gaseous WH2⁺, rearranged, cation of: tungsten dihydride by ωB97M-V//ωB97X-D3(BJ) → ground-state spin multiplicity 6
aluminum amidinate Al(iPr-amd)(C$_{2}$H$_{5}$)$_{2}$ on the NiAl (110) surface terminated by aluminum and nickel, iPr-amd: N,N'-diisopropylacetamidinate by optB88-vdW//rev-vdW-DF2 (remark: the same calculation in rev-vdW-DF2 missed its lab check on binding energies) → harmonic free energy of adsorption at 10 Pa (200 °C) 0.31 eV, harmonic free energy of adsorption at 10 Pa (300 °C) 0.61 eV, harmonic free energy of adsorption at 10 Pa (400 °C) 0.91 eV
tantalum nitride (space group Fm$\bar{3}$m), randomly distributed substitutional H on N sites, 12.0 defects per 100 lattice sites, i.e. 24% of the N sublattice, static lattice, directionally averaged by LDA + Kubo-Greenwood on PBEsol geometries (remark: not checked against measurements; the perfect host distorts too; part may come from the host's own distortion) → residual resistivity 132 μΩ cm, residual resistivity per defect concentration 11 μΩ cm per % of sites
Hf$_{0.5}$Zr$_{0.5}$O$_{2}$ with the monoclinic P21/c structure, Sc acceptors on 6.25% of the cation sublattice, O-site vacancies (1.56%) providing charge compensation, in-plane cell vectors of the polar phase's (111) plane scaled by -2% biaxial strain, own orientation of lowest energy, one special quasi-random Hf$_{15}$Zr$_{15}$Sc$_{2}$O$_{63}$ cell by DFT-r2SCAN (remark: not checked against measurements; the monoclinic phase is strongly distorted) → energy relative to the polar Pca21 film -8.8 meV per formula unit